First-principles data

NaZnSeH (space group R$\bar{3}$m), -1.5% (11$\bar{2}$0) biaxial strain
functional: GGA-PBEsol
calculated minimum direct band gap: 2.040 eV

CdZn$_3$Se$_3$Te (space group Cm)
functional: r2SCAN meta-GGA
average electron effective mass: 0.12 m_e

SrInF$_6$ (space group Fm$\bar{3}$m)
functional: GGA-PBEsol
volume: 22.3 A^3/atom

hafnon (hafnium orthosilicate), +1% (100) biaxial strain
functional: r2SCAN+SOC
E$_{strained}$ − E$_{unstrained}$: 3.741 meV atom⁻¹
⟨σ$_∥$⟩ (tension positive): 5.457 GPa

Sr2Mg3O5 (space group Immm)
functional: HISS
calculated minimum direct band gap: 4.229 eV

CoNiGeSi (space group Pmn2$_1$), lattice parameters set to IrNiGeSi values
functional: GGA-PBEsol
ρ(300 K): 43.6 uOhm cm

InAl3N2As2 (space group P3m1)
functional: DFT-LDA
electronic density of states near the Fermi level (within about 0.2 eV): 0.107 states/eV per atom

TiCo$_3$B (space group Pm$\bar{3}$m)
functional: rSCAN
formation energy from the elements: -0.19 eV atom⁻¹

Ta$_5$VC$_6$ (space group P$\bar{3}$m1)
functional: HSE06 hybrid DFT
remark: doubtful: it includes the strain energy of another functional's geometry
formation energy from the elements: -0.69 eV atom⁻¹

PdGeS$_4$ (space group C2/m)
functional: rVV10
volume: 19.8 A^3/atom

PtAg3 (space group Pm-3m)
functional: GGA-PBEsol
mean carrier speed at the Fermi energy: 8.176 10⁵ m/s
direction-averaged Drude plasma frequency: 7.107 eV
⟨ρλ⟩ (orientational average): 9.454 10⁻¹⁶ Ω m²

RuRhPtAl3 (space group Amm2), -1.5% biaxial strain in the (001) plane
functional: GGA-PBEsol
lowest zone-center optical phonon frequency (negative if imaginary): 113.1 1/cm

Hf$_2$SiGe (space group Amm2)
functional: LAK
volume: 17.9 A^3/atom

NaCdGaTe3 (space group Cm)
functional: r2SCAN meta-GGA
lowest zone-center optical phonon frequency (negative if imaginary): 22.46 1/cm

Al$_2$PAs (space group P3m1), at 2 gigapascals
functional: GGA-PBEsol
remark: without LO-TO splitting
highest optical phonon frequency at Γ: 426 1/cm

VCu$_3$ (space group Pm$\bar{3}$m)
functional: HSE06 hybrid DFT
lowest zone-center optical phonon frequency (negative if imaginary): 150.6 1/cm

KHBr2 (space group R-3m), -3.6% uniaxial strain along [1-100], other dimensions held
functional: vdW-DF-cx
lowest zone-center optical phonon frequency (negative if imaginary): 55.38 1/cm

Cd$_8$S$_7$Se (space group P3m1)
functional: PET-MAD-S 1.6 (machine-learned potential)
orientation-averaged phonon thermal conductivity at 300 K: 6.030 W m⁻¹ K⁻¹
κ$_L$ (⊥ c, 300 K): 6.745 W m⁻¹ K⁻¹
c-axis lattice thermal conductivity at 300 K: 4.601 W m⁻¹ K⁻¹
average lattice thermal conductivity of the isotopically pure crystal at 300 K: 6.221 W m⁻¹ K⁻¹

MgRuPtAl (space group F-43m)
functional: r2SCAN meta-GGA
electronic density of states near the Fermi level (within about 0.2 eV): 0.295 states/eV per atom
mean carrier speed at the Fermi energy: 8.343 10⁵ m/s
direction-averaged Drude plasma frequency: 6.208 eV
⟨ρλ⟩ (orientational average): 10.82 10⁻¹⁶ Ω m²

Sn$_2$TiO$_4$ (space group P$\bar{3}$m1)
functional: DFT-LDA
formation energy from the elements: -1.94 eV atom⁻¹

VNbC$_2$ (space group P$\bar{6}$m2), lattice parameters set to TaNbC$_2$ values
functional: r2SCAN meta-GGA
ρ(300 K): 38.0 uOhm cm

Hf$_2$RuN$_3$ (space group Immm)
functional: HSE03+SOC
volume: 11.1 A^3/atom

Ge$_5$SSe$_2$Te$_2$ (space group R3m)
functional: B3PW91
calculated minimum direct band gap: 1.366 eV

BeAg2GeTe4 (space group #121)
functional: r2SCAN meta-GGA
volume: 28.9 A^3/atom

RbCd$_4$P$_2$Sb (space group R$\bar{3}$m)
functional: r2SCAN+rVV10
volume: 27.0 A^3/atom

thortveitite-type zinc diphosphate
functional: GGA-PBEsol
frequency of the highest optical mode at Γ in the computed cell: 1091 1/cm

B$_4$NAs$_2$Sb (space group I$\bar{4}$2m), at 0.5 gigapascals
functional: r2SCAN meta-GGA
volume: 12.1 A^3/atom

Lu$_5$InWO$_{12}$ (space group P1)
functional: GGA-PBEsol
arithmetic mean of the Voigt and Reuss shear moduli: 68.88 GPa
Young's modulus (Voigt–Reuss–Hill average): 180.1 GPa
Poisson's ratio (Voigt–Reuss–Hill average): 0.307
speed of sound (longitudinal, polycrystalline): 5.112 km s⁻¹
S-wave velocity of the polycrystalline material: 2.698 km s⁻¹

AlB$_6$N$_4$P$_3$ (space group R3m), -1.5% (0001) biaxial strain
functional: r2SCAN meta-GGA
strain component in the direction normal to (0001): 0.422 %

Sn$_3$Ge$_2$C (space group I$\bar{4}$m2)
functional: r2SCAN+D3(BJ)
formation energy from the elements: 0.45 eV atom⁻¹

MgZnO2 (space group P3m1), 4 + 4 superlattice
functional: r2SCANh
calculated bandgap: 2.65 eV
measured: Mg0.5Zn0.5O (alloy): band gap 4.5 eV (film, metastable solid solution)

Be$_3$Hg$_2$Se$_3$Te$_2$ (space group Cm)
functional: GGA-PBEsol
lowest zone-center optical phonon frequency (negative if imaginary): 10.09 1/cm